According to RPBE+D4, O at the coincidence interface of Mo(110) with two sheets of graphene (one solute atom per 1.12 nm², matched at 16:22 surface cells, rotated by 6.2°, graphene strained by -0.1% and -2.6%) (remark: not checked against measurements; an idealized interface, with no sites tried inside the graphene; its dispersion energy is unsure; its electronic state is unsure) has a minimum segregation energy over all sites, relative to an interstitial site in bulk Mo (negative if bound) of -3.38 eV.